Q: What does r2SCANh give for beta-GaN?
A: The theoretical band gap E_g is 2.84 eV.
When it is measured, the band gap is 3.3 eV (zincblende, 0 K, direct).